Simulation summary

crystal	space group	system	method	remark	result	experiment
InP	-	Hf-for-In substitution, at the chemical potential limit most favorable to the defect	r²SCAN+rVV10 with HSE06 band edges	-	formation energy with the Fermi level at midgap 1.58 eV	-
Ga2Se2Te	I41md	Se on the Ga site, at the chemical potential limit most favorable to the defect	r²SCAN+rVV10 with HSE06 band edges	further charges may be stable	defect formation energy at the valence band maximum (q = 0) 2.28 eV; defect formation energy at the valence band maximum (q = -1) 3.23 eV; defect formation energy at the valence band maximum (q = -2) 4.91 eV; defect formation energy at the valence band maximum (q = -3) 6.73 eV	-
Ca2O7Sb2	Imma	Si-for-Sb substitution, 4d site at (0.25, 0.25, 0.75)	r²SCAN with HSE06 band edges	further charges may be stable	PL band width W(300 K) for electron capture by the 0 state 0.77 eV	-
delafossite AgRhO2	R-3m	Cd on Ag's site, in the growth that favours it most	r²SCAN with HSE06 band edges	further charges may be stable	formation energy with the Fermi level at midgap 1.26 eV	-
AsBiN	Cm	(001) surface, Bi-terminated, with As beneath, from the bulk band edges	HSE06	-	IP 4.03 eV	-
O3SeZn	Pnma	C-for-O substitution, 8d site (0.19, 0.08, 0.37)	r²SCAN with HSE06 band edges	further charges may be stable	number of unpaired electrons (q = +4) 0.00; number of unpaired electrons (q = +2) 0.00; number of unpaired electrons (q = 0) 0.00; number of unpaired electrons (q = -1) 1; number of unpaired electrons (q = -2) 0.00	-
O7Sn2Ti2Zn	C2/c	-	HSE06	-	theoretical monolayer band gap 4.70 eV	-
AgMg2Sc2	I4/mmm	(101) surface, Mg-terminated, with Ag beneath	r2SCAN	-	workfunction 3.75 eV	-
monoclinic Ga2O3	-	N-for-O substitution, Wyckoff position 4i (0.5, 0, 0.76)	r²SCAN with HSE06 band edges	-	donor level (+/0) above E_v 1.38 eV; donor level (+/0) below E_c 2.80 eV; acceptor level (0/-) above E_v 3.02 eV; acceptor level (0/-) below E_c 1.16 eV	Ga2O3 (β, C2/m): defect level above the valence band = 0.165 eV (film, for N, acceptor)
Al3Pd5	Pbam	(100) surface, Pd-terminated, with Al beneath	r2SCAN	-	surface energy per unit area 1.68 J m-2	-
Ag2AlInSe4	I-4	(102) surface, Se-terminated, with Ag2InAlSe2 beneath, from the bulk band edges	HSE06	-	IP 6.23 eV	-
Cu2GaInS4	I-4	Mg-for-Cu substitution, Wyckoff position 2c at (0, 0.5, 0.25), growth conditions giving the defect its lowest formation energy	r²SCAN with HSE06 band edges	-	formation energy with the Fermi level at midgap 0.32 eV	-
O6Sr3W	R-3	Nd-for-Sr substitution	HSE06	further charges may be stable; 4f levels left out	donor level (+/0) above E_v 4.07 eV; donor level (+/0) below E_c 0.67 eV	-
α-Al2O3	R-3c	O monovacancy complexed with a Si-for-Al substitution	HSE06	Si_Al–v_O can rearrange into a lower defect	metastable donor level (+/0) above E_v 6.50 eV; metastable donor level (+/0) below E_c 1.61 eV; metastable acceptor level (0/-) above E_v 6.07 eV; metastable acceptor level (0/-) below E_c 2.03 eV	-
BiCdS2Br	C2/m	-	r²SCAN with HSE06 band edges	-	Fermi-level limit for hole doping measured upward from the top of the valence band 1.09 eV; depth of the n-type pinning level below E_C 0.59 eV	-
AuIn2Pd	P-3m1	(10-11) surface, terminated by half a plane of Pd, with In beneath	r2SCAN	-	tensile surface stress τ averaged over in-plane directions 0.4 N/m	-